crystal; space group; case; method; remark; result
BaZnSi3; I-4m2; -; optB86b-vdW; -; N(E) within ~0.2 eV of EF 0.359 states/eV per atom
Au3InSb2; #139; -; rev-vdW-DF2; -; N(E) within ~0.2 eV of EF 0.465 states/eV per atom
Sc2InSe; #166; -; WC; -; "N(E) within ~0.2 eV of EF 0.572 states/eV per atom; average band velocity magnitude at EF 3.731 10⁵ m/s"
BaScSi; #129; -; HSE06; -; N(E) within ~0.2 eV of EF 0.779 states/eV per atom
Mg2WCu3; P4/mmm; -; r²SCAN; -; "N(E) within ~0.2 eV of EF 0.386 states/eV per atom; unscreened plasma energy averaged over polarisation directions 6.352 eV; bare in-plane plasma frequency ωp,ab 6.877 eV; c-axis Drude plasma frequency 5.143 eV; ρ0λ averaged over transport directions 9.428 10⁻¹⁶ Ω m²; product of resistivity and electron mean free path in the ab plane 8.541 10⁻¹⁶ Ω m²"
CoSn2; #225; under biaxial strain of +0.5% in the (001) plane; r2SCAN+rVV10+SOC; -; "N(E) within ~0.2 eV of EF 0.543 states/eV per atom; average band velocity magnitude at EF 5.865 10⁵ m/s; strain energy per atom 0.570 meV/atom; avg. in-plane stress (+ = tension) 0.986 GPa"
ScIrGa2; #63; under uniaxial strain of -3% in the [010] direction; PBEsol; -; "N(E) within ~0.2 eV of EF 0.563 states/eV per atom; strain energy per atom 6.562 meV/atom; uniaxial tensile stress (negative in compression) -4.086 GPa"
TaCu; #129; -; SCAN; -; "N(E) within ~0.2 eV of EF 0.885 states/eV per atom; average band velocity magnitude at EF 3.241 10⁵ m/s"
Pt4Si; #87; -; LAK; -; N(E) within ~0.2 eV of EF 0.542 states/eV per atom
Ti5Cu3; #115; -; HSE06; -; "N(E) within ~0.2 eV of EF 0.518 states/eV per atom; spin polarization P close to the Fermi level -3.07 %; maximum local spin moment 1.159 μB"
CSi2; #141; -; SOGGA11; -; N(E) within ~0.2 eV of EF 0.255 states/eV per atom
MgLu3O; Pm-3m; -; r²SCAN; -; "N(E) within ~0.2 eV of EF 0.472 states/eV per atom; unscreened plasma energy averaged over polarisation directions 3.415 eV; ρ0λ averaged over transport directions 18.80 10⁻¹⁶ Ω m²"
TaZrS3Te; #156; at the lattice parameters of TaMoS3Te; r2SCAN-L; -; N(E) within ~0.2 eV of EF 0.862 states/eV per atom
VTi2SiC4; #156; at the lattice parameters of WTi2SiC4; HSE06; -; N(E) within ~0.2 eV of EF 0.240 states/eV per atom
Ti2Pt; #139; -; LDA; -; "N(E) within ~0.2 eV of EF 0.617 states/eV per atom; average band velocity magnitude at EF 4.550 10⁵ m/s; shear modulus (VRH average) 78.94 GPa; VRH Young's modulus 207.9 GPa; elastic stiffness coefficient c11 266.8 GPa; elastic stiffness coefficient c12 166.7 GPa"
NbRh2Zn; I4/mmm; -; PBEsol; -; "N(E) within ~0.2 eV of EF 0.381 states/eV per atom; average band velocity magnitude at EF 5.692 10⁵ m/s; shear modulus (VRH average) 82.58 GPa; VRH Young's modulus 221.4 GPa; elastic stiffness coefficient c11 289.6 GPa; elastic stiffness coefficient c12 187.9 GPa"
IrPd2Al4; #65; -; HSE06; -; N(E) within ~0.2 eV of EF 0.254 states/eV per atom
La4Ag3Zn; #123; under an applied pressure of 8 GPa; MS-PBEl; -; N(E) within ~0.2 eV of EF 0.957 states/eV per atom
SrZn2GaSi; I4mm; -; WC; -; N(E) within ~0.2 eV of EF 0.245 states/eV per atom
TiIn6; #225; -; LDA; -; N(E) within ~0.2 eV of EF 0.604 states/eV per atom
WV3N4; Pmm2; -; MS2; -; N(E) within ~0.2 eV of EF 0.318 states/eV per atom
Ba2Sc2P2O; #139; -; HISS; -; N(E) within ~0.2 eV of EF 0.441 states/eV per atom
RuSn2; #140; (100) in-plane biaxial strain of +1.6%, no out-of-plane cell relaxation; revTPSS; -; N(E) within ~0.2 eV of EF 0.652 states/eV per atom
La2PtS; #166; at the lattice parameters of La2PtSe; PBEsol; -; "N(E) within ~0.2 eV of EF 0.702 states/eV per atom; average band velocity magnitude at EF 2.607 10⁵ m/s"
CoAlGe; #129; (110) in-plane biaxial strain of +2%, no out-of-plane cell relaxation; PBEsol; -; "N(E) within ~0.2 eV of EF 0.449 states/eV per atom; spin polarization P close to the Fermi level 29.59 %; maximum local spin moment 0.434 μB; strain energy per atom 11.23 meV/atom; avg. in-plane stress (+ = tension) 6.207 GPa"
BaLa2Cu; #99; -; WC; -; "N(E) within ~0.2 eV of EF 1.150 states/eV per atom; average band velocity magnitude at EF 3.218 10⁵ m/s"
SrGe2Bi; P4/mmm; -; PBEsol; -; N(E) within ~0.2 eV of EF 0.578 states/eV per atom
LaYGaSi; #38; -; PBEsol; -; "N(E) within ~0.2 eV of EF 0.800 states/eV per atom; average band velocity magnitude at EF 2.606 10⁵ m/s; shear modulus (VRH average) 45.00 GPa; VRH Young's modulus 111.5 GPa; unscreened plasma energy averaged over polarisation directions 3.026 eV; ρ0λ averaged over transport directions 17.39 10⁻¹⁶ Ω m²"
MgGeN2; #194; at the lattice parameters of FeGeN2; LDA; -; N(E) within ~0.2 eV of EF 0.624 states/eV per atom
AlRuGa; #63; at the lattice parameters of MgRuGa; r2SCAN+SOC; doubtful: the average over energy may be far from the value at the Fermi level itself, and can even change the other way; N(E) within ~0.2 eV of EF 0.276 states/eV per atom
CoSi; #62; under uniaxial strain of -0.5% in the [010] direction; PBEsol; -; "N(E) within ~0.2 eV of EF 0.597 states/eV per atom; strain energy per atom 0.081 meV/atom; uniaxial tensile stress (negative in compression) -0.419 GPa"
Mg4LaY; #216; under biaxial strain of -4.5% in the (110) plane; PBEsol; -; "N(E) within ~0.2 eV of EF 0.978 states/eV per atom; strain energy per atom 27.29 meV/atom; avg. in-plane stress (+ = tension) -3.902 GPa"